DFT results

formula; symmetry; system; theory; calculated E_gap [eV]
Ga3Rh2Ru; P4/mmm; (101)-oriented surface, film thickness 8.5 Å; hybrid DFT (HSE06); 0.0